Relaxed structures from a DFT study of La on Al's site in Ga7AlAs8 (F-43m)

They can include metastable forms and reference structures, such as a clean host or a free molecule. Learned potentials proposed many of the starting structures, and made any amorphous part.

A periodic cell (Al3As32Ga28La, charge +1, net moment 1 μB), relaxed in HSE06:
64
Lattice="0 11.3396 0 -11.3396 0 0 0 0 11.3396" pbc="T T T"
Ga -2.806 8.529 0.032
Al -5.636 11.298 0.05
Al -0.041 5.698 0.051
As -7.095 1.404 1.347
As -9.931 4.241 1.346
As -1.41 1.41 1.403
As -4.199 4.289 1.365
As -7.046 7.136 1.366
As -9.925 9.926 1.404
As -1.454 7.085 1.474
As -4.25 9.883 1.472
Ga -5.549 2.765 2.693
Ga -8.565 5.781 2.694
Ga 0.001 2.846 2.798
Ga -0.014 8.523 2.832
Ga -8.489 11.335 2.799
Ga -2.809 11.319 2.831
Ga -2.909 5.714 2.92
Ga -5.62 8.427 2.919
As -7.426 3.902 3.749
As -10.025 1.311 4.194
As -4.204 1.437 4.244
As -1.384 4.279 4.221
As -9.895 7.128 4.245
As -7.055 9.951 4.222
As -1.474 9.859 4.271
As -4.451 6.886 4.433
Ga -5.64 0.022 5.64
Ga -8.626 2.709 5.58
Ga -2.716 2.809 5.649
Ga -11.316 5.697 5.64
Ga -2.931 8.405 5.638
Ga -8.526 8.62 5.649
Al -0.064 11.272 5.675
La -6.313 5.041 6.08
As -7.03 1.491 7.035
As -9.845 4.308 7.034
As -1.345 1.416 7.091
As -1.376 7.123 7.063
As -9.922 9.99 7.091
As -4.211 9.963 7.062
As -3.935 4.154 7.248
As -7.19 7.413 7.265
Ga -2.786 0.017 8.494
Ga -8.466 0.069 8.474
Ga -11.264 2.869 8.475
Ga -11.32 8.548 8.494
Ga -5.532 2.805 8.55
Ga -2.696 5.74 8.58
Ga -8.535 5.803 8.557
Ga -5.587 8.643 8.584
As -7.031 4.304 9.845
As -9.896 1.438 9.899
As -1.329 4.253 9.936
As -4.204 7.129 9.923
As -1.401 9.935 9.929
As -7.082 10.006 9.938
As -4.217 1.356 9.975
As -9.982 7.12 9.979
Ga -11.314 0.021 11.322
Ga -2.789 2.843 11.313
Ga -8.462 2.874 11.264
Ga -5.637 5.7 11.305
Ga -8.492 8.546 11.314

A periodic cell (Al3As32Ga28La), relaxed in HSE06:
64
Lattice="0 11.3396 0 -11.3396 0 0 0 0 11.3396" pbc="T T T"
Al -0.051 5.687 0.049
Ga -2.823 8.513 0.017
Al -5.649 11.286 0.049
As -7.081 1.397 1.334
As -9.939 4.255 1.335
As -1.405 1.41 1.405
As -4.22 4.278 1.379
As -7.058 7.116 1.379
As -9.926 9.929 1.405
As -1.471 7.078 1.471
As -4.259 9.865 1.471
Ga -5.621 2.77 2.698
Ga -8.565 5.715 2.698
Ga -8.487 0.008 2.789
Ga -11.328 2.849 2.789
Ga -0.017 8.513 2.823
Ga -2.823 11.319 2.823
Ga -2.929 5.711 2.928
Ga -5.625 8.407 2.928
As -7.246 4.09 3.879
As -9.997 1.338 4.2
As -4.222 1.438 4.222
As -1.379 4.278 4.219
As -9.898 7.114 4.222
As -7.058 9.956 4.219
As -1.472 9.864 4.258
As -4.452 6.884 4.451
Ga -8.564 2.771 5.501
Ga -5.644 0.03 5.643
Ga -2.698 2.77 5.62
Ga -11.305 5.692 5.643
Ga -2.929 8.406 5.625
Ga -8.566 8.638 5.62
Al -0.051 11.286 5.648
La -6.286 5.051 6.284
As -7.036 1.504 7.035
As -9.831 4.3 7.035
As -1.335 1.398 7.081
As -1.379 7.116 7.057
As -9.938 10.001 7.081
As -4.22 9.957 7.057
As -3.879 4.091 7.244
As -7.245 7.457 7.244
Ga -2.79 0.008 8.486
Ga -8.465 0.068 8.464
Ga -11.267 2.871 8.464
Ga -11.327 8.545 8.485
Ga -5.501 2.772 8.562
Ga -2.698 5.715 8.565
Ga -8.564 5.835 8.563
Ga -5.621 8.638 8.565
As -7.036 4.3 9.83
As -9.894 1.442 9.893
As -1.336 4.255 9.938
As -4.222 7.114 9.898
As -1.405 9.93 9.925
As -7.081 10.001 9.938
As -4.201 1.339 9.996
As -9.997 7.135 9.996
Ga -11.317 0.018 11.316
Ga -2.791 2.849 11.327
Ga -8.465 2.871 11.267
Ga -5.644 5.692 11.304
Ga -8.486 8.545 11.326

A periodic cell (Al3As32Ga28La, charge +2), relaxed in DD-RSH-CAM with forces of up to 0.12 eV/Å left:
64
Lattice="0 11.3396 0 -11.3396 0 0 0 0 11.3396" pbc="T T T"
Ga -2.845 2.847 0.022
Ga -2.828 8.577 0.049
Al -5.678 11.244 0.014
As -7.119 1.347 1.345
As -7.05 7.176 1.346
As -1.421 1.441 1.419
As -9.962 4.231 1.358
As -4.239 4.308 1.409
As -1.424 7.112 1.419
As -9.933 9.936 1.397
As -4.254 9.943 1.496
Ga -5.699 2.816 2.675
Ga -8.66 5.932 2.657
Ga -0.022 2.849 2.841
Ga -0.047 8.572 2.823
Ga -8.509 11.316 2.829
Ga -2.865 0.091 2.865
Ga -2.87 5.761 2.866
Ga -5.638 8.473 2.898
As -7.603 4.031 3.736
As -10.005 1.334 4.222
As -1.411 4.309 4.236
As -1.491 9.942 4.248
As -4.305 1.561 4.309
As -9.964 7.187 4.264
As -7.067 9.938 4.253
As -4.368 6.978 4.368
Ga -8.657 2.785 5.629
Ga -2.897 8.477 5.633
Ga -5.661 0.024 5.663
Ga -2.665 2.812 5.701
La -5.691 4.661 5.71
Ga -11.32 5.69 5.654
Ga -8.437 8.5 5.688
Al -0.007 11.242 5.672
As -7.035 1.529 7.036
As -6.99 7.019 6.99
As -1.343 7.18 7.043
As -1.337 1.339 7.117
As -9.907 4.296 7.081
As -9.847 9.944 7.081
As -4.254 9.937 7.066
As -3.715 4.011 7.625
Ga -5.694 8.504 8.438
Ga -8.478 0.082 8.478
Ga -11.298 2.845 8.481
Ga -8.472 5.757 8.468
Ga -11.285 8.567 8.509
Ga -2.828 11.315 8.508
Ga -2.67 5.95 8.648
Ga -5.63 2.778 8.666
As -9.914 1.436 9.915
As -1.377 4.227 9.944
As -7.082 4.296 9.904
As -9.921 7.095 9.916
As -7.086 9.945 9.852
As -1.399 9.936 9.932
As -4.222 1.326 10.01
As -4.271 7.192 9.966
Ga 0.001 0.028 11.337
Ga -8.483 2.847 11.3
Ga -5.658 5.69 11.32
Al -0.012 5.735 11.337
Ga -8.513 8.563 11.285

A periodic cell (Al3As32Ga28La, charge +1, net moment 1 μB), relaxed in DD-RSH-CAM:
64
Lattice="0 11.3396 0 -11.3396 0 0 0 0 11.3396" pbc="T T T"
Ga -2.809 8.525 0.035
Al -0.049 5.695 0.057
Al -5.639 11.289 0.055
As -7.09 1.405 1.339
As -9.931 4.247 1.339
As -1.412 1.409 1.404
As -4.198 4.29 1.363
As -7.045 7.136 1.364
As -9.926 9.924 1.405
As -1.461 7.078 1.479
As -4.257 9.875 1.477
Ga -5.554 2.77 2.692
Ga -8.561 5.775 2.693
Ga -8.488 0.001 2.793
Ga -11.334 2.848 2.792
Ga -0.015 8.52 2.833
Ga -2.813 11.318 2.832
Ga -2.921 5.715 2.932
Ga -5.62 8.416 2.93
As -7.401 3.927 3.765
As -10.034 1.303 4.193
As -4.206 1.441 4.241
As -1.379 4.282 4.218
As -9.891 7.126 4.241
As -7.053 9.957 4.218
As -1.481 9.853 4.273
As -4.478 6.86 4.456
Ga -5.638 0.027 5.641
Ga -8.623 2.71 5.559
Ga -2.712 2.809 5.642
Ga -11.309 5.697 5.642
Ga -2.942 8.393 5.634
Ga -8.526 8.625 5.641
Al -0.07 11.267 5.67
La -6.331 5.023 6.13
As -7.028 1.502 7.032
As -9.833 4.309 7.031
As -1.339 1.415 7.084
As -1.373 7.126 7.059
As -9.922 9.997 7.085
As -4.208 9.964 7.058
As -3.927 4.15 7.246
As -7.196 7.422 7.264
Ga -2.781 0.019 8.492
Ga -8.46 0.075 8.468
Ga -11.259 2.875 8.469
Ga -11.318 8.554 8.491
Ga -5.517 2.797 8.557
Ga -2.694 5.745 8.575
Ga -8.543 5.817 8.565
Ga -5.583 8.644 8.58
As -7.027 4.308 9.833
As -9.896 1.439 9.898
As -1.328 4.256 9.934
As -4.205 7.128 9.918
As -1.404 9.933 9.929
As -7.08 10.008 9.935
As -4.217 1.342 9.987
As -9.998 7.12 9.99
Ga -11.314 0.021 11.322
Ga -2.786 2.844 11.312
Ga -8.456 2.879 11.258
Ga -5.635 5.701 11.303
Ga -8.491 8.548 11.313

A periodic cell (Al3As32Ga28La), relaxed in DD-RSH-CAM with forces of up to 0.15 eV/Å left:
64
Lattice="0 11.3396 0 -11.3396 0 0 0 0 11.3396" pbc="T T T"
Ga -2.825 8.511 0.017
Al -0.055 5.687 0.054
Al -5.649 11.281 0.054
As -7.081 1.397 1.329
As -9.939 4.255 1.329
As -1.406 1.408 1.405
As -4.217 4.283 1.377
As -7.053 7.118 1.377
As -9.927 9.928 1.405
As -1.474 7.074 1.474
As -4.262 9.862 1.474
Ga -5.616 2.767 2.692
Ga -8.568 5.72 2.692
Ga -8.486 0.007 2.788
Ga -11.328 2.85 2.788
Ga -0.017 8.511 2.824
Ga -2.824 11.319 2.824
Ga -2.937 5.714 2.936
Ga -5.622 8.398 2.936
As -7.25 4.085 3.866
As -10.006 1.33 4.2
As -4.223 1.439 4.223
As -1.378 4.283 4.216
As -9.897 7.113 4.223
As -7.054 9.957 4.216
As -1.475 9.861 4.262
As -4.473 6.862 4.473
Ga -8.567 2.768 5.495
Ga -5.646 0.033 5.644
Ga -2.692 2.767 5.615
Ga -11.302 5.69 5.644
Ga -2.937 8.398 5.621
Ga -8.569 8.644 5.615
Al -0.055 11.281 5.648
La -6.291 5.046 6.289
As -7.034 1.517 7.033
As -9.819 4.302 7.033
As -1.33 1.397 7.082
As -1.378 7.119 7.053
As -9.939 10.007 7.081
As -4.217 9.957 7.053
As -3.866 4.087 7.248
As -7.25 7.47 7.249
Ga -2.789 0.007 8.485
Ga -8.461 0.076 8.46
Ga -11.26 2.875 8.46
Ga -11.328 8.546 8.484
Ga -5.495 2.768 8.566
Ga -2.692 5.721 8.568
Ga -8.568 5.841 8.566
Ga -5.615 8.643 8.568
As -7.034 4.302 9.817
As -9.893 1.442 9.893
As -1.33 4.254 9.938
As -4.223 7.113 9.896
As -1.406 9.929 9.926
As -7.081 10.006 9.938
As -4.2 1.33 10.005
As -10.006 7.136 10.005
Ga -11.316 0.019 11.315
Ga -8.461 2.875 11.259
Ga -2.79 2.85 11.328
Ga -5.646 5.69 11.301
Ga -8.485 8.546 11.327
